Calculated properties

Within HSE, Mg2Co3CuO6 (Pm) (remark: not the ground state; doubtful) is found to have a largest on-site spin moment of 2.725 μB. Within Stillinger-Weber (force field), Cd2Hg8Se3S5Te2 (No. 5) is found to have a B0 of 56 GPa. A (11-20) slab of ZrInSeS (No. 160) (thickness t = 7.2 Å) was studied in LDA, where its work function equals 4.2 eV. Within r²SCAN, the Mn-Re-Al compound MnRe3Al2 (No. 38) is found to have a density of 13.61 g/cm³, a mean nearest-neighbor separation of 2.571 Å, an a of 4.160 Å, a cell length b of 4.161 Å, a c of 9.411 Å and a mean separation ⟨d⟩ between manganese and its 8 closest neighbors of 2.579 Å. Within r²SCAN, yttrium palladium telluride (Y2Pd9Te) (No. 123) is found to have a density of electronic states g(E) within roughly 0.4 eV on either side of the Fermi level of 0.490 states/eV per atom. A (010) slab of Mg-La-Y-Ir compound Mg3LaY2Ir3 (No. 38) (thickness t = 12.5 Å) was studied in vdW-DF-C09, where its density of electronic states g(E) within roughly 0.2 eV on either side of the Fermi level equals 0.468 states/eV per atom. Within r²SCAN, Mn substituting for W in RbWCl6 (R-3m) (1 in 4) is found to have an a of 9.520 Å, a c of 8.591 Å, a ⟨d⟩ from the doped site to its 6 NNs of 2.287 Å and a relative variation of the volume per atom of -0.776 %. Within MACE-MPA-0 (machine-learned potential), the Zr-In compound Zr3In (No. 194) is found to have a lowest ω_opt(Γ) (< 0 if imaginary) of 61.66 1/cm. Within GGA-PBEsol, S substituting for Cl in Fr2ScAgCl6 (I4/mmm) (1 in 18) is found to have a substitution energy E_sub of 2.8 eV. A substitutional Pd impurity at the Si site in titanium silicide (TiSi2) (No. 153) (substituted fraction x = 1/18) was studied in r2SCAN+D3(BJ)-ATM+SOC, where its density of electronic states g(E) within roughly 0.4 eV on either side of the Fermi level equals 0.472 states/eV per atom. A (110) slab of molybdenum gallium oxide (MoGaO4) (No. 109) (thickness t = 9.2 Å) was studied in GGA-PBEsol, where its density of electronic states g(E) within roughly 0.2 eV on either side of the Fermi level equals 0.289 states/eV per atom, its spin polarization ratio near the Fermi energy equals 47.80 % and its largest on-site spin moment equals 0.867 μB. A (110) slab of V-Mo-Rh compound V3Mo2Rh (No. 123) (thickness t = 6.4 Å) was studied in HSE, where its work function equals 4.7 eV.